We ran optB88-vdW on the Pt_Au defect (5-fold site) in BaAu2GaAl (Cmme, no. 67) (1 in 12) and found that its electronic DOS in a window of about ±0.4 eV centered on the Fermi energy is 0.561 states/eV per atom.
When a (100) slab of Fe2Pt2Ni5 (about 12 Å thick (on the ordered crystal's own axes), with Mn for the outermost Ni) is calculated with r²SCAN, the work function Φ is 4.8 eV.
We ran r²SCAN on AgGaTe2(11-20) (R3m, no. 160) (4.4 Å film) and found that its CBM depth below vacuum is 3.6 eV.
When Cd2Zn2S3Te(11-20) (R3m, no. 160) (4.0 Å film) is calculated with HSE, the ionization energy is 6.5 eV.
We ran r2SCAN-L on the Ni_Pd defect in La6Rh4Pd (I-42m, no. 121) (1 in 4) and found that its electronic DOS in a window of about ±0.4 eV centered on the Fermi energy is 0.669 states/eV per atom.
When VNbCSn (P-3m1) is calculated with DFT-LDA, the electronic DOS in a window of about ±0.4 eV centered on the Fermi energy is 0.632 states/eV per atom.
We ran r²SCAN on Sr2In3GaO8 (R-3m) and found that its incompressibility is 133 GPa.
When the Sb_Te defect (next to 4 Hg) in ordered Cd0.2Hg0.8Te (I-4, no. 82) (1 in 15) is calculated with r2SCAN+rVV10 (remark: doubtful), the total magnetic moment per cell is 0.250 μB and the largest atomic spin magnetic moment is 0.031 μB.
We ran r2SCAN+SOC on Pd5SnSi (P4/mmm, no. 123) and found that its electronic DOS in a window of about ±0.4 eV centered on the Fermi energy is 0.199 states/eV per atom.
When La4YSc3O12 (P-1, no. 2) is calculated with GGA-PBEsol, the cell volume per atom is 14 Å³ per atom.
When the neutral Sr_i defect in Sr4Bi2Sb (I-42d, no. 122) (28-atom cell, from the pure elements) is calculated with HSE (remark: doubtful: it includes the strain energy of another functional's geometry), the defect formation energy is 0.1 eV.
We ran HSE on the Y_Ti defect in NiAs-type TiSe (1 in 18) and found that its substitutional energy is -0.5 eV.